First-principles data

Task: estimate the r2SCAN meta-GGA result for rhombohedral Sr2RuIrO6 (No. 148).
Answer: stiffness coefficient c11 294 GPa, stiffness coefficient c12 171 GPa, stiffness coefficient c13 137 GPa, stiffness coefficient c33 248 GPa, stiffness coefficient c44 73.6 GPa and stiffness coefficient c14 -4.5 GPa

Q: What does r²SCAN+rVV10 give for monoclinic Cs3VO3Se (No. 11)?
A: The stiffness coefficient c46 is 0.9 GPa.

Q: What does r2SCAN meta-GGA give for Pd8Ga2Te (C2/m)?
A: The stiffness coefficient c44 is 53.2 GPa, the stiffness coefficient c55 is 27.2 GPa, the stiffness coefficient c66 is 52.8 GPa, the stiffness coefficient c15 is -13.3 GPa, the stiffness coefficient c25 is 2.2 GPa and the stiffness coefficient c35 is -0.6 GPa.

Q: What does r2SCAN meta-GGA give for monoclinic BaB4O6F2 (No. 9)?
A: The stiffness coefficient c44 is 4.5 GPa, the stiffness coefficient c55 is 3.8 GPa, the stiffness coefficient c66 is 62.8 GPa, the stiffness coefficient c15 is -5.4 GPa, the stiffness coefficient c25 is -3.3 GPa and the stiffness coefficient c35 is -4.0 GPa.

Task: estimate the r2SCAN meta-GGA result for monoclinic MgFe2Pd8 (No. 12).
Answer: stiffness coefficient c11 253 GPa, stiffness coefficient c12 141 GPa, stiffness coefficient c13 98.9 GPa, stiffness coefficient c22 203 GPa, stiffness coefficient c23 137 GPa and stiffness coefficient c33 244 GPa

Task: estimate the r2SCAN meta-GGA result for Mn3C2 (Pnma).
Answer: stiffness coefficient c44 156 GPa, stiffness coefficient c55 132 GPa and stiffness coefficient c66 163 GPa

Task: estimate the r2SCAN meta-GGA result for orthorhombic Y4PdS3 (No. 65).
Answer: stiffness coefficient c11 141 GPa, stiffness coefficient c12 45.7 GPa, stiffness coefficient c13 79.8 GPa, stiffness coefficient c22 170 GPa, stiffness coefficient c23 36.7 GPa and stiffness coefficient c33 150 GPa

Q: What does r2SCAN meta-GGA give for orthorhombic HfRhGe (No. 62)?
A: The stiffness coefficient c11 is 284 GPa, the stiffness coefficient c12 is 131 GPa, the stiffness coefficient c13 is 118 GPa, the stiffness coefficient c22 is 276 GPa, the stiffness coefficient c23 is 164 GPa and the stiffness coefficient c33 is 313 GPa.

Q: What does r2SCAN meta-GGA give for tetragonal YBi2Cu2O4Se2 (No. 139)?
A: The stiffness coefficient c11 is 157 GPa, the stiffness coefficient c12 is 78.8 GPa, the stiffness coefficient c13 is 34.7 GPa, the stiffness coefficient c33 is 86.7 GPa, the stiffness coefficient c44 is 29.3 GPa and the stiffness coefficient c66 is 68.9 GPa.

Task: estimate the r²SCAN+U result for triclinic FeV3O8 (No. 2).
Answer: stiffness coefficient c45 -13.2 GPa, stiffness coefficient c46 -2.4 GPa and stiffness coefficient c56 -4.3 GPa

Q: What does r2SCAN meta-GGA give for orthorhombic La2IrPd (No. 38)?
A: The stiffness coefficient c44 is 16.8 GPa, the stiffness coefficient c55 is 38.0 GPa and the stiffness coefficient c66 is 25.0 GPa.

Q: What does r²SCAN+rVV10 give for Y4As3 (R-3m)?
A: The stiffness coefficient c11 is 121 GPa, the stiffness coefficient c12 is 44.3 GPa, the stiffness coefficient c13 is 40.5 GPa, the stiffness coefficient c33 is 97.8 GPa, the stiffness coefficient c44 is 41.1 GPa and the stiffness coefficient c14 is -3.0 GPa.

Q: What does r²SCAN+U give for cubic Sr4Fe3InO12 (No. 229)?
A: The stiffness coefficient c11 is 280 GPa, the stiffness coefficient c12 is 92.4 GPa and the stiffness coefficient c44 is 91.6 GPa.

Task: estimate the r2SCAN meta-GGA result for tetragonal CaLaIr4Ga4 (No. 123).
Answer: stiffness coefficient c11 206 GPa, stiffness coefficient c12 82.1 GPa, stiffness coefficient c13 90.4 GPa, stiffness coefficient c33 170 GPa, stiffness coefficient c44 47.7 GPa and stiffness coefficient c66 73.6 GPa

Q: What does r²SCAN+rVV10 give for triclinic C18H20N4NiO6 (No. 2)?
A: The stiffness coefficient c44 is 10.1 GPa, the stiffness coefficient c55 is 5.0 GPa, the stiffness coefficient c66 is 11.9 GPa, the stiffness coefficient c14 is -1.0 GPa, the stiffness coefficient c15 is -2.0 GPa and the stiffness coefficient c16 is 3.2 GPa.

Q: What does r2SCAN meta-GGA give for Sc8CN3 (R-3m)?
A: The stiffness coefficient c11 is 247 GPa, the stiffness coefficient c12 is 62.8 GPa, the stiffness coefficient c13 is 29.8 GPa, the stiffness coefficient c33 is 193 GPa, the stiffness coefficient c44 is 34.2 GPa and the stiffness coefficient c14 is 14.1 GPa.

Task: estimate the r2SCAN meta-GGA result for orthorhombic MgB4O7 (No. 63).
Answer: stiffness coefficient c11 454 GPa, stiffness coefficient c12 150 GPa, stiffness coefficient c13 114 GPa, stiffness coefficient c22 353 GPa, stiffness coefficient c23 114 GPa and stiffness coefficient c33 439 GPa

Q: What does r2SCAN meta-GGA give for Ho6Co2Al (Immm)?
A: The stiffness coefficient c11 is 109 GPa, the stiffness coefficient c12 is 35.1 GPa, the stiffness coefficient c13 is 38.7 GPa, the stiffness coefficient c22 is 95.2 GPa, the stiffness coefficient c23 is 29.2 GPa and the stiffness coefficient c33 is 101 GPa.

Q: What does r2SCAN meta-GGA give for Ni8Ga2Si (C2/m)?
A: The stiffness coefficient c11 is 321 GPa, the stiffness coefficient c12 is 161 GPa, the stiffness coefficient c13 is 128 GPa, the stiffness coefficient c22 is 267 GPa, the stiffness coefficient c23 is 181 GPa and the stiffness coefficient c33 is 338 GPa.

Q: What does r2SCAN meta-GGA give for monoclinic Na2BeO2 (No. 14)?
A: The stiffness coefficient c11 is 99.1 GPa, the stiffness coefficient c12 is 33.2 GPa, the stiffness coefficient c13 is 51.9 GPa, the stiffness coefficient c22 is 115 GPa, the stiffness coefficient c23 is 49.0 GPa and the stiffness coefficient c33 is 86.8 GPa.

Q: What does r2SCAN meta-GGA give for monoclinic Gd2Si2O7 (No. 14)?
A: The stiffness coefficient c46 is -32.3 GPa.

Task: estimate the r²SCAN+rVV10 result for monoclinic BiInS (No. 12).
Answer: stiffness coefficient c46 1.0 GPa

Q: What does r2SCAN meta-GGA give for Cr2Zn2Al7 (C2/m)?
A: The stiffness coefficient c44 is 61.6 GPa, the stiffness coefficient c55 is 52.3 GPa, the stiffness coefficient c66 is 85.5 GPa, the stiffness coefficient c15 is -5.5 GPa, the stiffness coefficient c25 is 1.6 GPa and the stiffness coefficient c35 is -1.5 GPa.

Q: What does r²SCAN+rVV10 give for C9H10N2S (P-1)?
A: The stiffness coefficient c44 is 3.1 GPa, the stiffness coefficient c55 is 6.4 GPa, the stiffness coefficient c66 is 4.7 GPa, the stiffness coefficient c14 is -0.3 GPa, the stiffness coefficient c15 is -1.5 GPa and the stiffness coefficient c16 is -3.2 GPa.

Q: What does r²SCAN+U give for triclinic K2Fe(SO4)2·2H2O (No. 2)?
A: The stiffness coefficient c45 is 0.6 GPa, the stiffness coefficient c46 is 1.6 GPa and the stiffness coefficient c56 is 7.2 GPa.

Task: estimate the r²SCAN+rVV10 result for monoclinic C5H6S4 (No. 15).
Answer: stiffness coefficient c46 -0.9 GPa

Q: What does r²SCAN+rVV10 give for cubic La3GaI3 (No. 214)?
A: The stiffness coefficient c11 is 79.7 GPa, the stiffness coefficient c12 is 8.3 GPa and the stiffness coefficient c44 is 11.3 GPa.

Task: estimate the r2SCAN meta-GGA result for orthorhombic Ba3MgGeN4 (No. 52).
Answer: stiffness coefficient c44 22.8 GPa, stiffness coefficient c55 26.7 GPa and stiffness coefficient c66 28.4 GPa

Q: What does r2SCAN meta-GGA give for rhombohedral Sc4MgIr2Ga (No. 166)?
A: The stiffness coefficient c11 is 181 GPa, the stiffness coefficient c12 is 89.1 GPa, the stiffness coefficient c13 is 83.5 GPa, the stiffness coefficient c33 is 183 GPa, the stiffness coefficient c44 is 41.1 GPa and the stiffness coefficient c14 is -8.5 GPa.

Q: What does r²SCAN+rVV10 give for La4RhIrTe2 (P2/m)?
A: The stiffness coefficient c46 is 10.0 GPa.

Task: estimate the r²SCAN+U result for monoclinic CuNiFe4O8 (No. 12).
Answer: stiffness coefficient c44 65.3 GPa, stiffness coefficient c55 66.7 GPa, stiffness coefficient c66 68.8 GPa, stiffness coefficient c15 -21.5 GPa, stiffness coefficient c25 8.7 GPa and stiffness coefficient c35 -8.9 GPa

Q: What does r2SCAN meta-GGA give for AgSO4 (I-4)?
A: The stiffness coefficient c11 is 94.7 GPa, the stiffness coefficient c12 is -1.8 GPa, the stiffness coefficient c13 is 20.9 GPa, the stiffness coefficient c33 is 27.7 GPa, the stiffness coefficient c44 is 19.6 GPa and the stiffness coefficient c66 is 30.4 GPa.